DFT results

1. alpha-BeO, Mgᵢ defect: r2SCAN with HSE06 band edges (remark: a lower state may be missing; the guest may have taken a host atom's site; the carriers may be the host's own) zero phonon line (hole capture at charge 0) 6.41 eV, relaxation energy (hole capture at charge 0) 2.16 eV, mean phonon energy (hole capture at charge 0) 96 meV, lower bound on the Huang Rhys factor (hole capture at charge 0) 22.4, classical barrier to nonradiative capture (hole capture at charge 0) 2.09 eV, emission width at 300 K (hole capture at charge 0) 1.10 eV
2. luzonite Ga₃AlAs₄, P_Al defect, chemically ordered alloy: DD-RSH-CAM (remark: a charge may not be stable) zero phonon line (hole capture at charge 0) 1.05 eV, relaxation energy (hole capture at charge 0) 1.33 eV, classical barrier to nonradiative capture (hole capture at charge 0) 0.01 eV
3. Al4Sb3As [P-43m], interstitial Ru, an ordered alloy: DD-RSH-CAM (remark: a lower state may be missing; this method missed its lab check on levels) zero phonon line (electron capture at charge +1) 0.96 eV, relaxation energy (electron capture at charge +1) 0.15 eV, mean phonon energy (electron capture at charge +1) 25 meV, lower bound on the Huang Rhys factor (electron capture at charge +1) 5.8, classical barrier to nonradiative capture (electron capture at charge +1) 1.13 eV, emission peak if radiative (electron capture at charge +1) 0.81 eV
4. stibnite Sb2S3 [Pnma], interstitial B: r2SCAN+rVV10 with HSE06 band edges (remark: a lower state may be missing) zero phonon line (hole capture at charge +2) 1.14 eV, relaxation energy (hole capture at charge +2) 0.34 eV, mean phonon energy (hole capture at charge +2) 21 meV, lower bound on the Huang Rhys factor (hole capture at charge +2) 16.3, classical barrier to nonradiative capture (hole capture at charge +2) 0.46 eV, emission width at 300 K (hole capture at charge +2) 0.32 eV
5. Ga₇AlAs₈ [F-43m, #216], Cr_Ga defect, ordered-alloy cell, site 4a, As coordination number 4, mean interatomic distance to these As atoms 2.46 Å: r2SCAN with HSE06 band edges (remark: this method missed its lab check on levels) zero phonon line (hole capture at charge -1) 0.88 eV, relaxation energy (hole capture at charge -1) 0.09 eV, emission width at 300 K (hole capture at charge -1) 0.16 eV
6. MgAl₂O₄ spinel [Fd-3m, #227], Sr_Mg defect: DFT-HSE06 (remark: a charge may not be stable) zero phonon line (electron capture at charge +1) 6.75 eV, relaxation energy (electron capture at charge +1) 1.30 eV, mean phonon energy (electron capture at charge +1) 82 meV, lower bound on the Huang Rhys factor (electron capture at charge +1) 15.8, classical barrier to nonradiative capture (electron capture at charge +1) 5.73 eV, emission peak if radiative (electron capture at charge +1) 5.46 eV
7. MgZnSe₂ [P-4m2, #115], Sn_Se defect, chemically ordered alloy: r2SCAN+rVV10 with HSE06 band edges zero phonon line (electron capture at charge +1) 1.62 eV, relaxation energy (electron capture at charge +1) 0.52 eV, mean phonon energy (electron capture at charge +1) 22 meV, lower bound on the Huang Rhys factor (electron capture at charge +1) 24.0, classical barrier to nonradiative capture (electron capture at charge +1) 0.57 eV, emission width at 300 K (electron capture at charge +1) 0.40 eV
8. zinc-blende AlP [F-43m], Ag on Al's site: DFT-HSE06 zero phonon line (electron capture at charge -1) 0.89 eV, relaxation energy (electron capture at charge -1) 0.19 eV, mean phonon energy (electron capture at charge -1) 45 meV, lower bound on the Huang Rhys factor (electron capture at charge -1) 4.2, classical barrier to nonradiative capture (electron capture at charge -1) 0.64 eV, emission peak if radiative (electron capture at charge -1) 0.70 eV
9. tetragonal BaTiO₃, Ce_Ba defect: DD-RSH-CAM (remark: the perfect host is probably unstable at 0 K; not checked against measurements) zero phonon line (electron capture at charge +2) 2.26 eV, relaxation energy (electron capture at charge +2) 1.55 eV, mean phonon energy (electron capture at charge +2) 66 meV, lower bound on the Huang Rhys factor (electron capture at charge +2) 23.5, classical barrier to nonradiative capture (electron capture at charge +2) 0.08 eV
10. 3R-MoS₂, Ag_Mo defect: DD-RSH-CAM zero phonon line (electron capture at charge 0) 0.92 eV, relaxation energy (electron capture at charge 0) 0.03 eV, emission peak if radiative (electron capture at charge 0) 0.89 eV, emission width at 300 K (electron capture at charge 0) 0.09 eV
11. Ge₄SeS₃ [P-1, #2], Rh_Ge defect, chemically ordered alloy, 2i lattice site, coordination shell of 2 S and 1 Se with mean radius 2.48 Å: DFT-HSE06 (remark: a lower state may be missing) zero phonon line (hole capture at charge -1) 0.82 eV, relaxation energy (hole capture at charge -1) 0.42 eV, mean phonon energy (hole capture at charge -1) 18 meV, lower bound on the Huang Rhys factor (hole capture at charge -1) 23.2, classical barrier to nonradiative capture (hole capture at charge -1) 0.10 eV, emission peak if radiative (hole capture at charge -1) 0.40 eV
12. ZnInGaO₄ [R3m, #160], Ba_Zn defect: DFT-HSE06 zero phonon line (electron capture at charge +1) 2.90 eV, relaxation energy (electron capture at charge +1) 1.01 eV, mean phonon energy (electron capture at charge +1) 44 meV, lower bound on the Huang Rhys factor (electron capture at charge +1) 23.1, classical barrier to nonradiative capture (electron capture at charge +1) 0.88 eV, emission peak if radiative (electron capture at charge +1) 1.89 eV